Calculated properties

Within PET-OMat-S (machine-learned potential), In₆AuAg₂Ni₃Pd₃ (space group No. 146) is found to have a formation energy of -0.23 eV atom⁻¹.

Fe₈Ir (space group No. 139) was studied in SevenNet-0 (machine-learned potential), where its formation energy equals -0.03 eV atom⁻¹.

Within HSE06 hybrid DFT, Pd4Ag3Al (space group I4/mmm) is found to have a formation energy of -0.43 eV atom⁻¹.

Ti₃SiB (space group No. 63) was studied in optPBE-vdW, where its formation energy equals -0.57 eV atom⁻¹.

PtRu₃ (space group No. 44) was studied in DFT (PBEsol), where its formation energy equals 0.05 eV atom⁻¹.

Al₄Cu₂WNb (space group No. 5) was studied in HSE06 hybrid DFT (remark: doubtful: it includes the strain energy of another functional's geometry), where its formation energy equals -0.10 eV atom⁻¹.

Within optB88-vdW, IrY₄Te₃ (space group No. 65) (Imma order) (remark: doubtful: it includes the strain energy of another functional's geometry) is found to have a formation energy of -1.32 eV atom⁻¹.

Within DFT (PBEsol), HgNa₂SiSSe₃ (space group No. 8) is found to have a formation energy of -0.68 eV atom⁻¹.

TiTaSe₄ (space group No. 10) was studied in rev-vdW-DF2, where its formation energy equals -0.98 eV atom⁻¹.

Within r2SCAN+D3(BJ), Bi₂Sr₃Te₆ (space group No. 166) is found to have a formation energy of -1.21 eV atom⁻¹.

Within PET-MAD-S 1.6+D3(BJ) (machine-learned potential), RaSrSTe (space group R3m) is found to have a formation energy of -2.18 eV atom⁻¹.

Within DFT (PBEsol), Ir₄Ti₃Mg (space group No. 166) is found to have a formation energy of -0.75 eV atom⁻¹.

cinnabar (HgS) (space group No. 154) was studied in rev-vdW-DF2, where its formation energy equals -0.20 eV atom⁻¹. As measured, it has a formation enthalpy of -58.2 kJ/mol (298 K, red form).

PdSrBr₆ (space group No. 148) was studied in DFT-LDA (remark: doubtful: it includes the strain energy of another functional's geometry), where its formation energy equals -1.19 eV atom⁻¹.

Within HSE06 hybrid DFT, Ir₃P₂ (space group No. 115) is found to have a formation energy of -0.49 eV atom⁻¹.

NbMn₂CoO₆ (space group No. 1) was studied in optB86b-vdW (remark: doubtful: it includes the strain energy of another functional's geometry), where its formation energy equals -1.84 eV atom⁻¹.